crystal	symmetry	case	method	remark	result
reaction TiF2(OH)⁺(g) → TiF2(g) + OH⁺(g)	-	-	ωB97M-V//ωB97X-D3(BJ)	not checked against measurements	0 K dissociation energy 9.38 eV
interstitial oxygen in amorphous In2O3	-	peroxo species when q = 0, r(O–In) = 2.12, 2.20 Å and, for the partner atom, r(O′–In) = 2.17, 2.21 Å	DFT-HSE06	a learned potential made the glass; not checked against measurements, and a related check on crystals missed; a single hole may be bound too weakly; one site in one model	effective electron–electron correlation energy U -0.82 eV
α-cristobalite SiO2(101) with 4.9 single silanols per nm²	-	adsorbed product of the step O-Hf(NEt2)3* → O-HfH(NEt2)2* + EtN=CHMe (earlier: Hf(NEt2)4 binds at O-H and loses NEt2 as HNEt2), coverage 0.61 per nm²	r2SCAN on r2SCAN+rVV10 geometries	the product may have lower forms	ΔVL on adsorption with respect to the adsorbate-free substrate -0.36 eV
orthorhombic Rh2Si (101) surface	Pnma, No. 62	outer planes as cut: Rh/Rh/Rh/Si at depths of 0.0/0.2/0.4/0.7 Å, number 1 by rising energy of 2 such terminations, which differ deeper down, axes: 5.5 × 3.9 × 7.4 Å	r2SCAN+rVV10//rev-vdW-DF2	not checked against measurements	surface formation energy (at mid-range chemical potentials) 2.98 J m⁻²